monoclinic lithium tetraiodogallate [P2₁/c] by r2SCAN+rVV10 -> computed bandgap energy 2.78 eV